First-principles data

With the Bethe-Salpeter equation (on r2SCAN's bands), we obtain for S3BrCl (Pc) an E_b^BSE (lowest singlet exciton) of 0.518 eV, an energy of the first bright exciton relative to the lowest singlet exciton of 363 meV and an E(S_1) − E(T_1) of 582.7 meV.